Simulation summary

[ωB97M-V/SMD//B3LYP-D4] reaction Si(OH)3-OAl(OH)2(H2O) + HF (aqueous Si–O cleavage, Al silicate cluster model), associative pathway, 3 additional explicit waters, etchant concentration 1 mol/L (remark: this method missed its lab check; in ωB97M-V/SMD it lies below a neighboring minimum, so is no barrier from that side; includes the metal's uptake of water; the metal may hold too few waters; forms with a further bridge, which can be much lower, were left out): G_rel of the 2nd TS (2 H transfers, T = 25 °C, zero at isolated reactants) = 26.6 kJ/mol
[hybrid DFT (HSE06)] defect complex of N_O and H near the interface of amorphous HfO2 on amorphous InGaZn4O7, depth in a-InGaZn4O7 = 0.5 Å, relative to interface 1 (remark: one site in one model; the glass itself may hold the carrier; the passivant doesn't stay bonded at the defect; a nearby site is lower; a lower state of another sort isn't counted; includes a wider rearrangement of the stack; its depth differs with its charge; this method missed its lab check): thermodynamic charge-state transition energy (+4/+3) measured from the valence band top of amorphous InGaZn4O7 = 1.60 eV